First-principles data

Q: What does r2SCAN+D3(BJ) give for an aluminum atom occupying a tin lattice site in magnesium cadmium tin oxide (Mg3CdSn2O8) (C2/m, monoclinic) (1 out of 4)?
A: The total spin magnetic moment of the cell is 1 μ_B and the maximum local spin moment is 0.201 μ_B.

Q: What does r2SCAN meta-GGA give for an aluminum atom occupying a cadmium lattice site in cesium cadmium bromide (Cs3CdBr5) (I4/mcm, tetragonal) (1 out of 4)?
A: The total spin magnetic moment of the cell is 1 μ_B and the maximum local spin moment is 0.350 μ_B.